First-principles data

- Sb2SeS2 in R-3m: AMSET without the carriers' screening of phonons (r²SCAN's bands fitted to HSE06's, with spin-orbit coupling) electron mobility at 300 K (AMSET) 169 cm²/Vs, n-type PF_max at 300 K calculated with AMSET 4.1 μW/(cm K²), AMSET thermopower at n = 10¹⁹ cm⁻³ and T = 300 K -143 μV K⁻¹, ZT at optimal n-type doping (T = 300 K, assumed κL) 0.11, μe (AMSET, 300 K, second-best axis) 240 cm²/Vs, Fröhlich scattering rate for electrons in the pristine material at 300 K 45.5 per ps
- cubic Sc4C3 in I-43d: AMSET without the carriers' screening of phonons (r²SCAN's bands fitted to HSE06's, with spin-orbit coupling) electron mobility at 300 K (AMSET) 232 cm²/Vs, n-type PF_max at 300 K calculated with AMSET 16.3 μW/(cm K²), AMSET thermopower at n = 10¹⁹ cm⁻³ and T = 300 K -241 μV K⁻¹, ZT at optimal n-type doping (T = 300 K, assumed κL) 0.41, μe (AMSET, 300 K, second-best axis) 232 cm²/Vs, Fröhlich scattering rate for electrons in the pristine material at 300 K 17.0 per ps
- hexagonal AlScCO in P63mc, temperature: 300, bands: hse06, carriers: electrons, doping: 19: AMSET (r²SCAN's bands fitted to HSE06's, without spin-orbit coupling) electron mobility at 300 K (AMSET) 151 cm²/Vs, μe (AMSET, 300 K, second-best axis) 207 cm²/Vs, polar optical phonon (POP) fraction of intrinsic electron scattering at 300 K 85 %, Fröhlich scattering rate for electrons in the pristine material at 300 K 16.5 per ps, AMSET carrier mobility at an n-type doping level of 10¹⁹ cm⁻³ and T = 300 K 99 cm²/Vs, AMSET n-type conductivity at 300 K for n = 10¹⁹ cm⁻³ 159 S/cm
- CuHg2AlTe4 in I-4, temperature: 300, bands: hse06, carriers: electrons, doping: 19: AMSET without the carriers' screening of phonons (r²SCAN's bands fitted to HSE06's, with spin-orbit coupling) electron mobility at 300 K (AMSET) 810 cm²/Vs, μe (AMSET, 300 K, second-best axis) 816 cm²/Vs, polar optical phonon (POP) fraction of intrinsic electron scattering at 300 K 98 %, Fröhlich scattering rate for electrons in the pristine material at 300 K 25.0 per ps, AMSET carrier mobility at an n-type doping level of 10¹⁹ cm⁻³ and T = 300 K 452 cm²/Vs, AMSET n-type conductivity at 300 K for n = 10¹⁹ cm⁻³ 725 S/cm
- rhombohedral Sb2TeS2 in R-3m: AMSET without the carriers' screening of phonons (r²SCAN's bands fitted to HSE06's, with spin-orbit coupling) electron mobility at 300 K (AMSET) 206 cm²/Vs, n-type PF_max at 300 K calculated with AMSET 16.2 μW/(cm K²), AMSET thermopower at n = 10¹⁹ cm⁻³ and T = 300 K -227 μV K⁻¹, ZT at optimal n-type doping (T = 300 K, assumed κL) 0.40, μe (AMSET, 300 K, second-best axis) 280 cm²/Vs, Fröhlich scattering rate for electrons in the pristine material at 300 K 39.0 per ps
- monoclinic NdLiO2 in P21/c, temperature: 300, carriers: electrons, doping: 19: AMSET in r²SCAN electron mobility at 300 K (AMSET) 19 cm²/Vs, AMSET thermopower at n = 10¹⁹ cm⁻³ and T = 300 K -336 μV K⁻¹, n-type PF_max at 300 K calculated with AMSET 9.6 μW/(cm K²)
- monoclinic ZnCu2GeTe2S2 in C2: AMSET without the carriers' screening of phonons (r²SCAN's bands fitted to HSE06's, with spin-orbit coupling) electron mobility at 300 K (AMSET) 938 cm²/Vs, n-type PF_max at 300 K calculated with AMSET 14.4 μW/(cm K²), AMSET thermopower at n = 10¹⁹ cm⁻³ and T = 300 K -158 μV K⁻¹, ZT at optimal n-type doping (T = 300 K, assumed κL) 0.29, μe (AMSET, 300 K, second-best axis) 993 cm²/Vs, Fröhlich scattering rate for electrons in the pristine material at 300 K 9.2 per ps
- arsenopyrite-type RuSbTe in P21/c: AMSET without the carriers' screening of phonons (r²SCAN's bands fitted to HSE06's, with spin-orbit coupling) electron mobility at 300 K (AMSET) 13 cm²/Vs, n-type PF_max at 300 K calculated with AMSET 23.9 μW/(cm K²), AMSET thermopower at n = 10¹⁹ cm⁻³ and T = 300 K -469 μV K⁻¹, ZT at optimal n-type doping (T = 300 K, assumed κL) 0.43, μe (AMSET, 300 K, second-best axis) 11 cm²/Vs, Fröhlich scattering rate for electrons in the pristine material at 300 K 43.5 per ps
- tetragonal CdBaPF in P4/nmm, temperature: 300, carriers: electrons, doping: 19: AMSET in r²SCAN with spin-orbit coupling electron mobility at 300 K (AMSET) 66 cm²/Vs, AMSET thermopower at n = 10¹⁹ cm⁻³ and T = 300 K -168 μV K⁻¹, n-type PF_max at 300 K calculated with AMSET 5.2 μW/(cm K²)
- Ag2ZnSiS4 in I-4: AMSET without the carriers' screening of phonons (r²SCAN's bands fitted to HSE06's, with spin-orbit coupling) electron mobility at 300 K (AMSET) 192 cm²/Vs, n-type PF_max at 300 K calculated with AMSET 2.8 μW/(cm K²), AMSET thermopower at n = 10¹⁹ cm⁻³ and T = 300 K -132 μV K⁻¹, ZT at optimal n-type doping (T = 300 K, assumed κL) 0.08, μe (AMSET, 300 K, second-best axis) 189 cm²/Vs, Fröhlich scattering rate for electrons in the pristine material at 300 K 30.9 per ps
- triclinic Ta2Se9 in P-1: AMSET without the carriers' screening of phonons (r²SCAN's bands fitted to HSE06's, with spin-orbit coupling) electron mobility at 300 K (AMSET) 13 cm²/Vs, n-type PF_max at 300 K calculated with AMSET 7.7 μW/(cm K²), AMSET thermopower at n = 10¹⁹ cm⁻³ and T = 300 K -418 μV K⁻¹, ZT at optimal n-type doping (T = 300 K, assumed κL) 0.20, μe (AMSET, 300 K, second-best axis) 8 cm²/Vs, Fröhlich scattering rate for electrons in the pristine material at 300 K 95.3 per ps
- Cs2CdSnTe4 in I-42m: AMSET (r²SCAN's bands fitted to HSE06's, with spin-orbit coupling) electron mobility at 300 K (AMSET) 49.1 cm²/Vs, n-type PF_max at 300 K calculated with AMSET 5.7 μW/(cm K²), AMSET thermopower at n = 10¹⁹ cm⁻³ and T = 300 K -194 μV K⁻¹, ZT at optimal n-type doping (T = 300 K, assumed κL) 0.15, μe (AMSET, 300 K, second-best axis) 51 cm²/Vs, Fröhlich scattering rate for electrons in the pristine material at 300 K 84.1 per ps
- monoclinic Zn2TeS in Cm: AMSET without the carriers' screening of phonons (r²SCAN's bands fitted to HSE06's, with spin-orbit coupling) electron mobility at 300 K (AMSET) 375 cm²/Vs, n-type PF_max at 300 K calculated with AMSET 3.0 μW/(cm K²), AMSET thermopower at n = 10¹⁹ cm⁻³ and T = 300 K -102 μV K⁻¹, ZT at optimal n-type doping (T = 300 K, assumed κL) 0.08, μe (AMSET, 300 K, second-best axis) 372 cm²/Vs, Fröhlich scattering rate for electrons in the pristine material at 300 K 27.1 per ps
- orthorhombic CaSrGe in Pnma, temperature: 300, carriers: electrons, doping: 19: AMSET in r²SCAN with spin-orbit coupling electron mobility at 300 K (AMSET) 113 cm²/Vs, AMSET thermopower at n = 10¹⁹ cm⁻³ and T = 300 K -183 μV K⁻¹, n-type PF_max at 300 K calculated with AMSET 11.1 μW/(cm K²)
- orthorhombic GeTe in Pnma: AMSET without the carriers' screening of phonons (r²SCAN's bands fitted to HSE06's, with spin-orbit coupling) electron mobility at 300 K (AMSET) 328 cm²/Vs, AMSET thermopower at n = 10¹⁹ cm⁻³ and T = 300 K -248 μV K⁻¹, μe (AMSET, 300 K, second-best axis) 61 cm²/Vs, Fröhlich scattering rate for electrons in the pristine material at 300 K 17.0 per ps, polar optical phonon (POP) fraction of intrinsic electron scattering at 300 K 75 %, AMSET n-type conductivity at 300 K for n = 10¹⁹ cm⁻³ 325 S/cm
- monoclinic OsSbTe in P21/c: AMSET without the carriers' screening of phonons (r²SCAN's bands fitted to HSE06's, with spin-orbit coupling) electron mobility at 300 K (AMSET) 22 cm²/Vs, n-type PF_max at 300 K calculated with AMSET 5.8 μW/(cm K²), AMSET thermopower at n = 10¹⁹ cm⁻³ and T = 300 K -331 μV K⁻¹, ZT at optimal n-type doping (T = 300 K, assumed κL) 0.15, μe (AMSET, 300 K, second-best axis) 17 cm²/Vs, Fröhlich scattering rate for electrons in the pristine material at 300 K 42.3 per ps
- trigonal ScAgSe2 in P3m1, temperature: 300, bands: hse06, carriers: electrons, doping: 19: AMSET without the carriers' screening of phonons (r²SCAN's bands fitted to HSE06's, with spin-orbit coupling) electron mobility at 300 K (AMSET) 18 cm²/Vs, μe (AMSET, 300 K, second-best axis) 20 cm²/Vs, polar optical phonon (POP) fraction of intrinsic electron scattering at 300 K 90 %, Fröhlich scattering rate for electrons in the pristine material at 300 K 98.5 per ps, AMSET carrier mobility at an n-type doping level of 10¹⁹ cm⁻³ and T = 300 K 15 cm²/Vs, AMSET n-type conductivity at 300 K for n = 10¹⁹ cm⁻³ 24 S/cm
- rhombohedral AlCdAsSe in R3m, temperature: 300, bands: hse06, carriers: electrons, doping: 19: AMSET without the carriers' screening of phonons (r²SCAN's bands fitted to HSE06's, with spin-orbit coupling) electron mobility at 300 K (AMSET) 596 cm²/Vs, μe (AMSET, 300 K, second-best axis) 588 cm²/Vs, polar optical phonon (POP) fraction of intrinsic electron scattering at 300 K 97 %, Fröhlich scattering rate for electrons in the pristine material at 300 K 21.2 per ps, AMSET carrier mobility at an n-type doping level of 10¹⁹ cm⁻³ and T = 300 K 274 cm²/Vs, AMSET n-type conductivity at 300 K for n = 10¹⁹ cm⁻³ 438 S/cm
- In4Te3 in Pnnm: AMSET without the carriers' screening of phonons (r²SCAN's bands fitted to HSE06's, with spin-orbit coupling) electron mobility at 300 K (AMSET) 353 cm²/Vs, n-type PF_max at 300 K calculated with AMSET 5.2 μW/(cm K²), AMSET thermopower at n = 10¹⁹ cm⁻³ and T = 300 K -109 μV K⁻¹, ZT at optimal n-type doping (T = 300 K, assumed κL) 0.13, μe (AMSET, 300 K, second-best axis) 359 cm²/Vs, Fröhlich scattering rate for electrons in the pristine material at 300 K 29.4 per ps
- pyrite-type CdSe2: AMSET without the carriers' screening of phonons (r²SCAN's bands fitted to HSE06's, with spin-orbit coupling) electron mobility at 300 K (AMSET) 34 cm²/Vs, n-type PF_max at 300 K calculated with AMSET 11.9 μW/(cm K²), AMSET thermopower at n = 10¹⁹ cm⁻³ and T = 300 K -356 μV K⁻¹, ZT at optimal n-type doping (T = 300 K, assumed κL) 0.29, μe (AMSET, 300 K, second-best axis) 34 cm²/Vs, Fröhlich scattering rate for electrons in the pristine material at 300 K 94.0 per ps